DFT-r2SCAN gives MnZn5 in Cmmm an average energy of a set of vacancies of 0.81 eV. DFT-r2SCAN predicts that BaMg2Ge2 in I4/mmm has an average energy of a set of vacancies of 1.19 eV. DFT-r2SCAN gives L10 MnPd in P4/mmm an average energy of a set of vacancies of 1.37 eV. DFT-r2SCAN predicts that In₁₁Ni₁₅La₂ in Cm, no. 8 has an average energy of a set of vacancies of 0.65 eV. r2SCAN+rVV10 gives HfNiBi in Pmma an average energy of a set of vacancies of 1.91 eV. DFT-r2SCAN gives GaNi₁₂Ti₃ in P6̄m2, no. 187 an average energy of a set of vacancies of 1.89 eV. DFT-r2SCAN gives GaMg₁₆Ba₂ in C2/m, no. 12 an average energy of a set of vacancies of 1.10 eV. DFT-r2SCAN gives MnP-type NiSi an average energy of a set of vacancies of 1.41 eV. DFT-r2SCAN predicts that CsCl-type CuY has an average energy of a set of vacancies of 1.44 eV. DFT-r2SCAN predicts that Al₂Gd₃ in P4₂/mnm, no. 136 has an average energy of a set of vacancies of 1.70 eV. DFT-r2SCAN predicts that Mn₁₃Si₃ in P4mm, no. 99 has an average energy of a set of vacancies of 1.31 eV. DFT-r2SCAN gives ordered W₀.₇₅Mo₀.₂₅ in Fm3̄m, no. 225 an average energy of a set of vacancies of 3.41 eV. DFT-r2SCAN gives GaFe₃Ge₂ in P6/mmm, no. 191 an average energy of a set of vacancies of 1.83 eV. DFT-r2SCAN gives Ir₃Ni₅ in Cmmm, no. 65 an average energy of a set of vacancies of 1.45 eV. DFT-r2SCAN predicts that Zn₄Y₃Si₄ in Immm, no. 71 has an average energy of a set of vacancies of -0.14 eV. DFT-r2SCAN predicts that NiHfGe in Pnma, no. 62 has an average energy of a set of vacancies of 2.11 eV. DFT-r2SCAN predicts that Cu₆CaGe₂ in P4/mmm, no. 123 has an average energy of a set of vacancies of 1.07 eV. DFT-r2SCAN predicts that Mg2Al7 in C2/m has an average energy of a set of vacancies of 0.74 eV. DFT-r2SCAN predicts that MgSc₂Ge₂ in P4/mbm, no. 127 has an average energy of a set of vacancies of 1.77 eV. DFT-r2SCAN gives Y3CuSi2 in Pnma an average energy of a set of vacancies of 1.79 eV. DFT-r2SCAN predicts that Co2Al in P-3m1 has an average energy of a set of vacancies of 1.25 eV. DFT-r2SCAN predicts that Nb₅Si₄ in P4₁2₁2, no. 92 has an average energy of a set of vacancies of 0.98 eV. DFT-r2SCAN gives AlNi₂Gd in P6₃/mmc, no. 194 an average energy of a set of vacancies of 1.80 eV. DFT-r2SCAN predicts that Ni₉ScU₂ in R3m, no. 160 has an average energy of a set of vacancies of 1.04 eV.